r2SCAN+U run on MgAlCrO4 (space group Imma), temperature: 600 (remark: without scattering by spins) finished: maximum directional κL at 600 K from the r2SCAN+U phonon Boltzmann transport equation = 18.14 W/mK, average lattice thermal conductivity of the isotopically pure crystal at 600 K (BTE, r2SCAN+U) = 17.66 W/mK, a-axis lattice thermal conductivity κ_lat at 600 K (r2SCAN+U, phonon BTE) = 16.40 W/mK, κ_lat,b (600 K, BTE, r²SCAN+U) = 18.10 W/mK, κL along c at 600 K (r2SCAN+U, phonon BTE) = 18.14 W/mK